At the r2SCAN+rVV10 level, Ni$_2$Te in Cmcm (remark: without LO-TO splitting) shows a maximum zone-center phonon frequency (no LO-TO splitting) of 278 1/cm.